First-principles data

zinc-blende ZnS [F-43m], C on S's site by HSE06 → (2+/+) thermodynamic transition level above the valence band edge 0.43 eV, (2+/+) thermodynamic transition level below the conduction band edge 2.94 eV, (+/0) thermodynamic transition level above the valence band edge 0.72 eV, (+/0) thermodynamic transition level below the conduction band edge 2.65 eV, (0/-) thermodynamic transition level above the valence band edge 1.00 eV, (0/-) thermodynamic transition level below the conduction band edge 2.37 eV
LiTbSe2 [R-3m], Li vacancy by HSE06 (remark: further charges may be stable; 4f levels left out) → (0/-) thermodynamic transition level above the valence band edge 0.03 eV, (0/-) thermodynamic transition level below the conduction band edge 2.28 eV